DFT results

- orthorhombic CsRb3Sr2Ca2As4 (Fmm2), at p = 0.5 GPa: r²SCAN (remark: without LO-TO splitting) highest-frequency Γ mode without LO–TO splitting 211 cm⁻¹
- rhombohedral Ga5Al2P3Sb4 (R3m), at p = 1.5 GPa: PET-OMAD-S+D3(BJ) (machine-learned potential) (remark: without LO-TO splitting) highest-frequency Γ mode without LO–TO splitting 445 cm⁻¹
- B2 CoFe (Pm-3m): HSE06 (remark: without LO-TO splitting) highest-frequency Γ mode without LO–TO splitting 276 cm⁻¹
- monoclinic Cs5F4I (C2/m): PBEsol (remark: without LO-TO splitting) highest-frequency Γ mode without LO–TO splitting 203 cm⁻¹